First-principles data

1. tetragonal AlInO2 in I4mm, tetragonal: RPA@r2SCAN energy of mixing from InO and AlO in the I4/mmm structure -30.24 meV/atom